DFT results

According to r2SCAN meta-GGA, the WAlN$_{2}$(11$\bar{2}$0) surface (space group P3m1) (6.0 Å film) has a surface energy of 1.76 J/m².

At the HSE06 hybrid DFT level, the Lu$_{2}$MoO$_{6}$(101) surface (space group I$\bar{4}$2m) (15.4 Å film) shows an electron affinity of 2.88 eV.

According to DFT (PBEsol), a Ge dopant on an In site (next to 3 As and 1 P) in In$_{2}$Al$_{4}$P$_{3}$As$_{3}$ (space group P3m1) (1 in 8) has a substitution energy of 0.80 eV.

According to HSE06 hybrid DFT, Ta$_{2}$V$_{2}$C$_{3}$ (space group C2/m) has a density of states within about 0.2 eV of the Fermi level of 0.383 states/eV per atom.